DFT results

triclinic AuAg<sub>2</sub>In<sub>4</sub> in P-1 / GAM / theoretical bandgap 0.00 eV